{"formula": "clean Ir(111) surface", "case": "surface Ir atom (bonded to 9 Ir, and to F of the adsorbate; level with the adsorbate-free surface's top heavy atom; one of 2 alike) beside reacted NF3 (split into FN (on Ir) and 2 × F (on Ir)), surface coverage 0.98 nm⁻²", "xc": "PBEsol ΔSCF on r²SCAN+rVV10 geometries", "remark": "its lab check passed, but had no case like this; other products may be lower", "core-level Ir 4f7/2 binding energy (from the Fermi level, calibrated to one measured line) [eV]": 60.95, "core-level Ir 4f7/2 binding-energy shift (relative to the substrate's own line) [eV]": 0.15}
{"formula": "the gas-phase dissociative ionization e⁻ + MoMeF2 → MoF2⁺ + CH3 + 2 e⁻", "xc": "ωB97M-V//ωB97X-D3(BJ)", "remark": "not checked against measurements", "thermochemical threshold energy at 0 K [eV]": 11.31}
{"formula": "thermal ALD of Mo on Mo(110) from Mo(C6H6)2, then NH3, then H2", "case": "doses: 10 Pa for 2 s then 100 Pa for 10 s then 100 Pa for 10 s, with 5 s purges", "xc": "a mean-field microkinetic model on r²SCAN+rVV10//rev-vdW-DF2 (worse than guessing on published processes)", "remark": "this model missed its lab check; the model has no sink for the precursor's carbon, so any that stays limits growth; self-limited growth, with solid MoN favoured", "net Mo growth per cycle (100 °C) [atoms/nm²]": 2.2}
{"formula": "hydroxylated wz-ZnO(0001) (5.6 μ-OH nm⁻²)", "case": "O atom (bonded to H and C, and to Zn of the surface; accepting an H bond from O, donating an H bond to O) of intact adsorbed EtOH, surface coverage 0.92 nm⁻²", "xc": "HSE06 ΔSCF on r²SCAN+rVV10 geometries", "remark": "the slab has an unscreened polarization field; the slab's own field lowers the top's lines by roughly 0.2 eV against the substrate's; at best metastable, as a reacted form is lower; a bond of the surface opens", "core-level O 1s binding energy (from the vacuum level of the adsorbate-free surface, calibrated to one measured line) [eV]": 535.50, "core-level O 1s binding-energy shift (relative to the substrate's own line) [eV]": 2.38}
{"formula": "gas-phase dissociative ionization e⁻ + InMe3(NH3) → InMe3 + NH3⁺ + 2 e⁻", "xc": "r²SCAN-D4//ωB97X-D3(BJ)", "remark": "not checked against measurements", "thermochemical threshold energy at 0 K [eV]": 10.58}
{"formula": "missing O atom near the interface of amorphous HfO2 with amorphous InGa3Zn2O8", "case": "0.1 Å from interface 2 in a-HfO2, coordinated by 2 Hf, 1 In and 1 Zn", "xc": "TASK", "remark": "one site in one model; shallow levels aren't counted; the defect moves or rebonds away from this site; a lower structure may be missing", "stable charge across the gap of amorphous InGa3Zn2O8 [e]": 2}
{"formula": "a-SiO2 slab with 4.1 surface OH per nm²", "case": "bis(cyclopentadienyl)dimethylhafnium adsorbed on a full inhibitor layer of butylphosphonic acid (bound by BuPO3H2 + OH* → PC4H10O3* + H2O; 3.4 per nm²), supercell area of 1.45 nm²", "xc": "ωB97M-V//r²SCAN+rVV10", "remark": "not checked against measurements; one patch of a glass that a learned potential made; the slab has a lower form", "molecular adsorption energy (negative if bound) [eV]": -0.98}
{"formula": "gas-phase reaction CH3CHCH2 → CH2CH + CH3", "xc": "a collision-limit estimate on r²SCAN-D4//PBE0-D3(BJ) with Lindemann falloff", "remark": "not checked against measurements", "log10 of an upper bound on the rate constant in s⁻¹ (300 °C, in 100 Pa of N2)": -17.1}
{"formula": "pristine surface of amorphous InGaZnO4", "case": "surface In atom (bonded to 4 O, and to O of the adsorbate; 1.1 Å below the adsorbate-free surface's top heavy atom) beside reacted HCOOH (split into CHO2 (on In and Zn) and H (on O)), surface coverage 0.86 nm⁻²", "xc": "HSE06 ΔSCF on r²SCAN+rVV10 geometries", "remark": "its lab check passed, but had no case like this; one small patch, and a learned potential made the glass; other products may be lower", "core-level In 3d5/2 binding-energy shift (relative to the substrate's own line) [eV]": 0.46}
{"formula": "C-doped stepped Ru(10-15) (one substitutional dopant in the top plane)", "case": "C moves off-site on relaxation", "xc": "rev-vdW-DF2", "remark": "this method missed its lab check on pure metals", "substitution energy (C taken from gaseous CH4 minus 2 H2, Ru returned to solid Ru) [eV]": 1.98, "segregation energy (from the like site 3.9 Å deep, negative if this site is favored) [eV]": -2.30}
{"formula": "aqueous oxidation of the Si-Si bond of SiH3-SiH3 (a cluster model of silicon) by H2SO5", "case": "3 additional explicit water molecules, 1 M preassociated etchant, single-step oxidation", "xc": "PBE0-D3(BJ)/SMD//B3LYP-D4", "remark": "this method missed its lab check", "Gibbs energy of the reactant complex relative to the separated reactants (25 °C) [kJ/mol]": 27.8, "Gibbs energy of the transition state relative to the separated reactants (2 Si-O bonds form, Si-Si breaks, O-O breaks and 2 H transfers, 25 °C) [kJ/mol]": 114.8, "Gibbs energy of the product complex relative to the separated reactants (25 °C) [kJ/mol]": -458.1}
{"formula": "bixbyite In2O3", "sg": "Ia-3", "case": "Zn on In's site, charge +1, spin 1, on the In site with 6 O at a mean 2.19 Å, about C2 symmetry, nucleus: In with 6 O at 2.15 to 2.26 Å, 2.26 Å from the atom with the most spin, mean of 2 alike", "xc": "HSE06 hybrid DFT", "remark": "a lower, rearranged state exists; the isotropic part lacks core polarization", "principal ¹¹⁵In hyperfine value (smallest in size) [MHz]": -32.5, "principal ¹¹⁵In hyperfine value (middle in size) [MHz]": -33.3, "principal ¹¹⁵In hyperfine value (largest in size) [MHz]": -36.0}